## tungsten sulfoselenide [P-3m1]
r2SCAN+rVV10 results
average linear TEC at T = 100 K: 4.7 ×10⁻⁶ K⁻¹
average linear TEC at T = 200 K: 6.6 ×10⁻⁶ K⁻¹
average linear TEC at room temperature: 7.2 ×10⁻⁶ K⁻¹
average linear TEC at T = 400 K: 7.5 ×10⁻⁶ K⁻¹
average linear TEC at T = 500 K: 7.6 ×10⁻⁶ K⁻¹
average linear TEC at T = 700 K: 7.8 ×10⁻⁶ K⁻¹

## MgPt5As [P4/mmm]
r²SCAN results
average linear TEC at T = 100 K: 7.1 ×10⁻⁶ K⁻¹
average linear TEC at T = 200 K: 9.2 ×10⁻⁶ K⁻¹
average linear TEC at room temperature: 9.8 ×10⁻⁶ K⁻¹
average linear TEC at T = 400 K: 10.0 ×10⁻⁶ K⁻¹
average linear TEC at T = 500 K: 10.1 ×10⁻⁶ K⁻¹
average linear TEC at T = 700 K: 10.3 ×10⁻⁶ K⁻¹

## Co3Ru [P-6m2]
r²SCAN results
average linear TEC at T = 100 K: 8.7 ×10⁻⁶ K⁻¹
average linear TEC at T = 200 K: 12.8 ×10⁻⁶ K⁻¹
average linear TEC at room temperature: 13.9 ×10⁻⁶ K⁻¹
average linear TEC at T = 400 K: 14.3 ×10⁻⁶ K⁻¹
average linear TEC at T = 500 K: 14.6 ×10⁻⁶ K⁻¹
average linear TEC at T = 700 K: 14.8 ×10⁻⁶ K⁻¹

## La3MnAlS7 [P6_3]
r²SCAN results
average linear TEC at T = 1000 K: 11.5 ×10⁻⁶ K⁻¹
average linear TEC at T = 1300 K: 11.6 ×10⁻⁶ K⁻¹

## Hf5Al2C3 [R-3m]
r²SCAN results
average linear TEC at T = 100 K: 4.0 ×10⁻⁶ K⁻¹
average linear TEC at T = 200 K: 5.9 ×10⁻⁶ K⁻¹
average linear TEC at room temperature: 6.7 ×10⁻⁶ K⁻¹
average linear TEC at T = 400 K: 7.2 ×10⁻⁶ K⁻¹
average linear TEC at T = 500 K: 7.4 ×10⁻⁶ K⁻¹
average linear TEC at T = 700 K: 7.7 ×10⁻⁶ K⁻¹

## PbSnTe2 [R3m]
r2SCAN+rVV10 results
average linear TEC at T = 1000 K: 11.7 ×10⁻⁶ K⁻¹

## Hf6Pt7Al16 [Fm-3m]
r²SCAN results
average linear TEC at T = 100 K: 5.3 ×10⁻⁶ K⁻¹
average linear TEC at T = 200 K: 7.9 ×10⁻⁶ K⁻¹
average linear TEC at room temperature: 8.9 ×10⁻⁶ K⁻¹
average linear TEC at T = 400 K: 9.2 ×10⁻⁶ K⁻¹
average linear TEC at T = 500 K: 9.4 ×10⁻⁶ K⁻¹
average linear TEC at T = 700 K: 9.6 ×10⁻⁶ K⁻¹

## η-W6Co6C
r²SCAN results
average linear TEC at T = 100 K: 4.7 ×10⁻⁶ K⁻¹
average linear TEC at T = 200 K: 6.8 ×10⁻⁶ K⁻¹
average linear TEC at room temperature: 7.4 ×10⁻⁶ K⁻¹
average linear TEC at T = 400 K: 7.7 ×10⁻⁶ K⁻¹
average linear TEC at T = 500 K: 7.8 ×10⁻⁶ K⁻¹
average linear TEC at T = 700 K: 8.0 ×10⁻⁶ K⁻¹